Calculated properties

Formula, Symmetry, Case, Theory, Remark, Result
stannite-type CZTS, -, "biaxially strained by +2.25% in the (110) plane, cell otherwise fixed", PBEsol, -, avg. NN distance rNN 2.334 Å; shortest Zn–neighbor distance in the first coordination shell 2.366 Å; maximum distance from Zn to its first-shell neighbors 2.380 Å
In₃SbAs₂, P3m1, -, PET-OMAD-S (machine-learned potential), without LO-TO splitting, highest phonon wavenumber at q = 0 (without LO–TO splitting) 206 cm⁻¹
GaAl3O6, R3, -, PBE+D3, -, hole eff. mass (directional harmonic avg.) 1.821 mₑ
LaYCu₂Sb₄, P4mm, -, LDA, -, mean atomic volume 22.6 Å³ per atom